amorphous SiO2 of ordinary density, built by bond switching, one CO2 molecule, at one cell's bottleneck, in a ring of 7 Si and 7 O atoms, centred 2.42 Å from the nearest atom of the undisturbed glass, closest contact C to O 2.55 Å, at the transition state | r²SCAN+rVV10 (remark: the glass is a bond-switching model) | maximum guest harmonic frequency in the frozen-host approximation: 2410 cm-1 | 2nd highest harmonic frequency of the guest (host atoms fixed): 1350 cm-1 | rigid-host harmonic frequency ω of guest mode 3 (in descending order of frequency): 630 cm-1 | 4th highest harmonic normal-mode frequency of the gas species with the glass network fixed: 620 cm-1 | 5th highest harmonic normal-mode frequency of the gas species with the glass network fixed: 270 cm-1 | 6th highest harmonic normal-mode frequency of the gas species with the glass network fixed: 230 cm-1